Computed values

SnPtTe<sub>4</sub>, ultrathin sheet
functional: r2SCAN
electron affinity χ: 4.8 eV